Computed values

When NH3* dissociation to NH2* + H* on NH/Ir(211) with 9.1 NH species/nm² (1.09 nm² cell) is calculated with RPBE//rev-vdW-DF2, the ETS − EIS, with the adsorbed reactant as initial state is 1.48 eV, the ETS − E(gas-phase reactant) is 1.20 eV and the transition-state energy relative to that on the clean surface, both referenced to the gas phase is 1.16 eV.
We ran optB88-vdW//rev-vdW-DF2 on H2O* → OH* + H* on Rh(111) at an hfac precoverage of 1.3 nm⁻² (1.57 nm² cell, hfac: hexafluoroacetylacetonate) (remark: the same calculation in rev-vdW-DF2 missed its lab check on clean surfaces' barriers) and found that its ETS − EIS, with the adsorbed reactant as initial state is 1.33 eV and its Ea of the reverse step, with the products adsorbed apart as the reference is 0.91 eV.
When CN(ads) → C(ads) + N(ads) on Mo(321) covered with 9.0 C atoms nm⁻² (1.11 nm² cell) is calculated with rev-vdW-DF2 (remark: this method missed its lab check on clean surfaces' barriers; the surface itself rearranges; the search may have missed a lower arrangement of the layer; may include a further rebuilding of the surface), the ETS − EIS, with the adsorbed reactant as initial state is 1.46 eV, the Ea of the reverse step, with the products adsorbed apart as the reference is 2.17 eV and the transition-state energy relative to that on the clean surface, both referenced to the gas phase is 0.93 eV.